formula & space group & system & theory & Cu magnetic moment [μ_B] \\
\hline
Co & Fm-3m & solute Cu on the (111) surface, unreconstructed, with the B step (close-packed, with a triangular microfacet), on the vicinal (332) surface with terraces 11.3 Å wide, one Cu per 7.3 Å of step, with Cu in place of a step-edge Co atom & RPBE on rescaled PBEsol geometries & 0.1 \\